Simulation summary

The band of the Hf-O stretch of OH bonded to Hf (mixed with the bend of OH bonded to Hf; the 2nd highest in wavenumber of 3 such; one mode per cell) at the reacting site after the step O-HfCl(OH)2* + H2O → O-Hf(OH)3* + HCl (earlier: HfCl4 binds at O-H and loses Cl as HCl, then H2O replaces the grafted group's Cl with OH, releasing HCl (twice)) on hydroxylated α-cristobalite SiO2(101) (single silanols, 4.9 OH/nm²) (cell covering 1.6 square nanometres) was studied in PBEsol (remark: not checked against measurements; the product may have lower forms), where its infrared intensity (per cell, field normal to the surface) equals 1.0 km/mol.